Simulation summary

Zn-doped Σ7 (321)[-111] symmetric tilt grain boundary of fcc Rh, 1.23 solutes per nm² of boundary by DFT (r2SCAN) (remark: this method missed its lab check) -> segregation energy from its most stable site in bulk Rh (negative if bound) (most stable site) -0.14 eV